Calculated properties

Q: What does DFT-PBEsol give for Rb4NaGaP2 (Ibam)?
A: The formation energy is -0.30 eV atom⁻¹.

Q: What does DFT-PBEsol give for Sc3Zr3CoIn2 (P-62m)?
A: The formation energy is -0.35 eV atom⁻¹.